{"formula": "ScPtGe", "sg": "Pnma, No. 62", "xc": "r2SCAN", "density [g cm⁻³]": 9.97, "formation energy with respect to competing phases [meV per atom]": -90, "energy of cohesion [eV/atom]": 5.68, "total density of states (TDOS) at EF [per eV per atom]": 0.37}
{"formula": "LiGeI3", "sg": "R3c, No. 161", "xc": "r2SCAN+rVV10", "density [g cm⁻³]": 4.74, "formation energy with respect to competing phases [meV per atom]": 36, "energy of cohesion [eV/atom]": 2.70}
{"formula": "KPdTlP2", "sg": "P21/m, No. 11", "xc": "r2SCAN+rVV10", "density [g cm⁻³]": 5.46, "energy of cohesion [eV/atom]": 3.26}
{"formula": "LiAu2Sn", "sg": "Fm-3m, No. 225", "xc": "r2SCAN", "density [g cm⁻³]": 11.92, "energy of cohesion [eV/atom]": 3.27, "total density of states (TDOS) at EF [per eV per atom]": 0.269}
{"formula": "CsF5", "sg": "Imm2, No. 44", "xc": "r2SCAN", "density [g cm⁻³]": 3.53, "formation energy with respect to competing phases [meV per atom]": 24, "energy of cohesion [eV/atom]": 1.89}
{"formula": "Li2Be3Si", "sg": "P-3, No. 147", "xc": "r2SCAN", "density [g cm⁻³]": 1.53, "formation energy with respect to competing phases [meV per atom]": 63, "energy of cohesion [eV/atom]": 3.29, "total density of states (TDOS) at EF [per eV per atom]": 0.15}
{"formula": "MgGe3Te4", "sg": "R3m, No. 160", "xc": "r2SCAN", "density [g cm⁻³]": 5.71, "energy of cohesion [eV/atom]": 3.07}
{"formula": "K2NaVO4", "sg": "P21/m, No. 11", "xc": "r2SCAN", "density [g cm⁻³]": 2.78, "formation energy with respect to competing phases [meV per atom]": -12, "energy of cohesion [eV/atom]": 4.73}
{"formula": "Tl2SeO3", "sg": "Cm, No. 8", "xc": "r2SCAN+rVV10", "density [g cm⁻³]": 7.58, "energy of cohesion [eV/atom]": 3.59}
{"formula": "LuAuO2", "sg": "R-3m", "xc": "r2SCAN+rVV10", "density [g cm⁻³]": 10.87, "formation energy with respect to competing phases [meV per atom]": 86, "energy of cohesion [eV/atom]": 5.96}
{"formula": "Li3Pt", "sg": "P63/mmc, No. 194", "xc": "r2SCAN", "density [g cm⁻³]": 6.38, "formation energy with respect to competing phases [meV per atom]": 44, "energy of cohesion [eV/atom]": 3.00, "total density of states (TDOS) at EF [per eV per atom]": 0.21}
{"formula": "Na2GaAlSi2", "sg": "P-6m2, No. 187", "xc": "r2SCAN+rVV10", "density [g cm⁻³]": 2.43, "energy of cohesion [eV/atom]": 3.19}
{"formula": "Bi2Ti3As2O12", "sg": "R3, No. 146", "xc": "r2SCAN", "density [g cm⁻³]": 6.16, "formation energy with respect to competing phases [meV per atom]": 70, "energy of cohesion [eV/atom]": 5.29}
{"formula": "Zr3AuN", "sg": "I4/mcm, No. 140", "xc": "r2SCAN+rVV10", "density [g cm⁻³]": 9.25, "formation energy with respect to competing phases [meV per atom]": 67, "energy of cohesion [eV/atom]": 6.42, "total density of states (TDOS) at EF [per eV per atom]": 0.67}
{"formula": "SrZn2Ge2O7", "sg": "Cmcm, No. 63", "xc": "r2SCAN", "density [g cm⁻³]": 4.57, "formation energy with respect to competing phases [meV per atom]": 14, "energy of cohesion [eV/atom]": 4.76}
{"formula": "ZrS", "sg": "I41md, No. 109", "xc": "r2SCAN", "density [g cm⁻³]": 5.72, "energy of cohesion [eV/atom]": 6.17}
{"formula": "NaPdH3", "sg": "Pm-3m, No. 221", "xc": "r2SCAN", "density [g cm⁻³]": 4.80, "formation energy with respect to competing phases [meV per atom]": -49, "energy of cohesion [eV/atom]": 2.74, "total density of states (TDOS) at EF [per eV per atom]": 0.12}
{"formula": "ScGe2F7", "sg": "Immm, No. 71", "xc": "r2SCAN+D4", "density [g cm⁻³]": 3.43, "formation energy with respect to competing phases [meV per atom]": 65}
{"formula": "elpasolite Cs2LiLaBr6", "sg": "Fm-3m", "xc": "r2SCAN", "density [g cm⁻³]": 4.08, "formation energy with respect to competing phases [meV per atom]": 12, "energy of cohesion [eV/atom]": 3.60, "experiment": "Cs2LiLaBr6 (elpasolite, Fm-3m): density = 4.2 g/cm³ (single crystal, Ce-doped)"}
{"formula": "CaMnZnP2", "sg": "P2/m, No. 10", "xc": "r2SCAN", "density [g cm⁻³]": 3.85, "formation energy with respect to competing phases [meV per atom]": -6, "energy of cohesion [eV/atom]": 3.63}
{"formula": "Ti2Nb2Tc", "sg": "C2/m, No. 12", "xc": "PBEsol", "density [g cm⁻³]": 7.78, "total density of states (TDOS) at EF [per eV per atom]": 1.16}
{"formula": "NaBa2N", "sg": "P-3m1, No. 164", "xc": "r2SCAN", "density [g cm⁻³]": 3.54, "formation energy with respect to competing phases [meV per atom]": 4, "energy of cohesion [eV/atom]": 2.92, "total density of states (TDOS) at EF [per eV per atom]": 0.57}
{"formula": "RbNaPbO3", "sg": "C2/c, No. 15", "xc": "r2SCAN+rVV10", "density [g cm⁻³]": 5.95, "formation energy with respect to competing phases [meV per atom]": 36, "energy of cohesion [eV/atom]": 3.70}
{"formula": "NaMg4GaP4", "sg": "C2/m, No. 12", "xc": "LAK", "density [g cm⁻³]": 2.62}